Simulation summary

According to HSE06 hybrid DFT, Sr$_{\mathrm{La}}$ in LaO$_{6}$Y$_{3}$ [R3] (sublattice concentration 1/4) has a theoretical widest band gap in the vicinity of the Fermi level of 5.610 eV, a theoretical energy separation between the highest filled and lowest empty states of 0.000 eV, a total spin magnetic moment of the cell of 1 Bohr magnetons and a largest single-site spin moment (m$_{max}$) of 0.129 Bohr magnetons.
According to r2SCAN meta-GGA, AlBiNi$_{2}$Ti$_{2}$ [I$\bar{4}$2d] has a ΔE$_{f}$ of -0.46 eV per atom.
According to r2SCAN meta-GGA, the (010) face of aluminum telluride [Cc] (d$_{slab}$ = 6.3 Å) has a surface energy σ of 0.32 J/m².
According to r2SCAN meta-GGA, V$_{\mathrm{Zr}}^{0}$ in BI$_{12}$Zr$_{6}$ [R$\bar{3}$] (supercell of 38 atoms) has an average DOS within approximately ±0.4 eV of the Fermi level of 0.173 states/eV per atom.
At the MACE-MPA-0 (machine-learned potential) level, Ag$_{2}$Co$_{3}$Cu$_{2}$ [R3m] shows a C$_{44}$ of 39.18 GPa, a Poisson's ratio (Voigt–Reuss–Hill average) of 0.332, an aggregate compressional wave velocity V$_{P}$ of 4.647 km/s, a transverse wave speed c$_{T}$ in a polycrystalline solid of 2.330 km/s and a Debye temperature from elastic wave velocities of 327.2 K.
According to DFT-LDA, a two-dimensional (2D) nanosheet of NiSTe (remark: doubtful) has a work function φ of 4.55 eV.
According to r²SCAN+SOC, the (110) face of BaCa$_{3}$Sr$_{2}$ [P4/mmm] (d$_{slab}$ = 6.5 Å) (remark: doubtful: the cells may differ in a second way, such as a distortion that only some of them made, so their differences needn't come from the stated change) has a surface energy σ of 0.38 J/m².
According to MS0, KNa$_{2}$O$_{4}$V [I$\bar{4}$2m] (remark: doubtful: it includes the strain energy of another functional's geometry) has a ΔE$_{f}$ of -2.31 eV per atom.
At the r2SCAN meta-GGA level, the (101) face of Ni$_{3}$TiZn$_{2}$ [P4/mmm] (d$_{slab}$ = 10.5 Å) shows a surface energy σ of 2.14 J/m².
At the MACE-MPA-0 (machine-learned potential) level, LaY3Au2 [P4/mmm] shows a C$_{44}$ of 28.09 GPa, a Poisson's ratio (Voigt–Reuss–Hill average) of 0.284, an aggregate compressional wave velocity V$_{P}$ of 3.275 km/s, a transverse wave speed c$_{T}$ in a polycrystalline solid of 1.799 km/s and a Debye temperature from elastic wave velocities of 198.0 K.
At the TM level, As$_{\mathrm{Ge}}$ in Cu$_{2}$Ge$_{2}$Mg$_{2}$Y [R$\bar{3}$m] (sublattice concentration 1/14) (remark: doubtful: it includes the strain energy of another functional's geometry) shows an energy of substitution of 0.01 eV.
According to rVV10, a vanadium substitutional on titanium in O$_{6}$Se$_{2}$Ti [R3] (sublattice concentration 1/4) has an energy of substitution of 2.61 eV.
According to r2SCAN meta-GGA, Ag$_{\mathrm{Nb}}$ (6-fold site) in Ba$_{5}$Nb$_{4}$O$_{15}$ [P$\bar{3}$m1] (sublattice concentration 1/4) has an energy of substitution of 12.66 eV.
At the HSE06 hybrid DFT level, SeTe$_{2}$Y$_{3}$ [I4/mmm] shows a theoretical bandgap of 0.00 eV.
At the r²SCAN+SOC level, Ir$_{6}$Ta$_{7}$ [R$\bar{3}$m] shows a theoretical bandgap of 0.00 eV.
According to HSE06 hybrid DFT, the (10$\bar{1}$0) face of AuSbSn$_{2}$ [R$\bar{3}$m] (d$_{slab}$ = 6.1 Å) has a work function φ of 4.27 eV.
At the B1WC level, V$_{\mathrm{Br}}^{0}$ in Br$_{2}$Cl$_{4}$Fr$_{2}$Po [I4/mmm] (supercell of 36 atoms) (remark: doubtful) shows a theoretical widest band gap in the vicinity of the Fermi level of 1.626 eV.
At the DFT (PBEsol) level, Al$_{\mathrm{Ge}}$ (next to 2 Ge, 7 Si, 3 Ti and 2 Zr) in Ge$_{3}$Si$_{5}$Ti$_{3}$Zr [P2] (sublattice concentration 1/9) shows an energy of substitution of 0.44 eV.
At the r²SCAN+D3(BJ)-ATM level, a neutral Te-on-S antisite (site 2 of 7) in W3VS7Te [P3m1] (36-atom cell) shows an average DOS within approximately ±0.4 eV of the Fermi level of 0.117 states/eV per atom, a spin polarization near E$_{F}$ of -51.40 %, a total spin magnetic moment of the cell of 2.996 Bohr magnetons and a largest single-site spin moment (m$_{max}$) of 0.902 Bohr magnetons.
According to r²SCAN+D3(BJ)-ATM, AuIn$_{4}$Pd [P4/mmm] has an atomic volume of 22.3 Å³/atom.
According to r2SCAN meta-GGA, Zn$_{\mathrm{Ga}}$ in CGa$_{6}$Ti$_{10}$ [P$\bar{3}$1m] (sublattice concentration 1/18) has an energy of substitution of 1.05 eV.
At the BEEF-vdW level, the (10$\bar{1}$0) face of IrLa$_{3}$Pd$_{2}$Sn$_{3}$ [P$\bar{6}$2m] (d$_{slab}$ = 13.1 Å) shows a work function φ of 2.94 eV.
At the r²SCAN-L level, Au$_{3}$Bi$_{2}$Mg$_{8}$ [Cmmm] shows an average DOS within approximately ±0.4 eV of the Fermi level of 0.273 states/eV per atom.
At the HSEsol level, V$_{\mathrm{F}}^{0}$ (4-fold site) in BaF$_{8}$Sr$_{2}$Zn [P2/m] (supercell of 36 atoms) shows a theoretical widest band gap in the vicinity of the Fermi level of 4.773 eV, a theoretical energy separation between the highest filled and lowest empty states of 1.590 eV, a total spin magnetic moment of the cell of 1 Bohr magnetons and a largest single-site spin moment (m$_{max}$) of 0.249 Bohr magnetons.
At the PBEsol+DMFT level, the (100) face of Ge$_{2}$Nb$_{3}$ [P4/mbm] (d$_{slab}$ = 3.4 Å) shows a largest long-lived d-shell local moment in the paramagnetic state of 0.403 Bohr magnetons, a highest instantaneous on-site magnetic moment of the d electrons of 1.809 Bohr magnetons and a mass enhancement factor of 1.231.
At the r²SCAN+D3(BJ) level, Cl substituting for Se (site 3 of 3) in Li2Ta2Se3S [P3m1] (1 in 12) shows an energy of substitution of 1.34 eV.
At the DFT-LDA level, Al$_{6}$As$_{6}$GaSb [R3m] shows a theoretical energy separation between the highest filled and lowest empty states of 0.132 eV.
According to r²SCAN+SOC, V$_{\mathrm{Mo}}^{0}$ (site 1 of 4) in Mo$_{15}$Ta [Pm$\bar{3}$m] (supercell of 32 atoms) has an average DOS within approximately ±0.4 eV of the Fermi level of 0.594 states/eV per atom.
At the HSE06 hybrid DFT level, foordite (tin niobate) shows a theoretical widest band gap in the vicinity of the Fermi level of 2.656 eV and a theoretical energy separation between the highest filled and lowest empty states of 2.656 eV. Experimentally, it has an optical gap of 2.3 eV (powder, diffuse reflectance).
According to HSE06 hybrid DFT, the (101) face of Au$_{4}$NiY$_{5}$ [P4/mmm] (d$_{slab}$ = 6.9 Å) has a theoretical bandgap of 0.00 eV.
According to DFT (PBEsol), the (010) face of AgBiNi$_{3}$Sn$_{2}$ [Cm] (d$_{slab}$ = 8.3 Å) has a surface energy σ of 1.03 J/m².
According to r²SCAN+rVV10, the (010) face of O$_{6}$Ta$_{2}$V [C2/m] (d$_{slab}$ = 5.6 Å) has an electron affinity (EA) of 2.48 eV.